First-principles data

[PBEsol] TiWNiCu in P4mm, Zr replacing Ti (Zr_Ti), 25% Zr (remark: doubtful: the average over energy may be far from the value at the Fermi level itself, and can even change the other way): density of electronic states g(E) within roughly 0.4 eV on either side of the Fermi level = 0.886 states/eV per atom
[r2SCAN] La2Ir3RhSi4 in C222, Al substituting for Si (next to 4 Ir and 1 Si), 1 in 12: lattice parameter a = 5.849 angstrom, lattice constant b = 5.851 angstrom, cell length c = 10.38 angstrom, average distance from the impurity site to the 5 nearest atoms = 2.516 angstrom, lattice volume change on a per-atom basis = 0.612 %
[PBEsol] CsNa2TaSe3S in Cm: mean nearest-neighbor distance dNN(S) = 2.260 angstrom, mean nearest-neighbor distance dNN(Se) = 2.405 angstrom
[PBEsol] CaPtAuAl2 in P4/nmm: E_f = -0.83 eV atom⁻¹